| Compound | Space group | Method | E$_{mix}$ (ref. Rb$_{2}$NaAs and Cs$_{2}$NaAs, both P63/mmc) [meV atom⁻¹] |
|---|---|---|---|
| CsRb$_{3}$Na$_{2}$As$_{2}$ | P3m1, #156 | hybrid DFT (HSE06) | 3.306 |